Crystal & System & Functional & Remark & Result \\
\hline
α-aluminum(III) oxide & Ni$_{i}$, net magnetization 0 μB (q = 0), 1 μB (q = -1) & HISS & one charge is never the lowest (negative U); from an extrapolated curve; such barriers missed their lab check, and real ones can be far lower & classical barrier to electron trapping by the defect in charge state 0, from configuration-coordinate curves 0.30 eV; nonradiative electron capture barrier in the Marcus approximation, charge state 0 before capture 0.26 eV \\
planar-constrained hexagonal h-AlN with 8.33% of the cations replaced by Be and 8.33% by Ge & zero stress, one Al$_{40}$Be$_{4}$Ge$_{4}$N$_{48}$ special quasirandom structure (SQS) & LDA & not checked against measurements & cell parameter a 3.238 Å; unit-cell dimension along the c axis 4.178 Å \\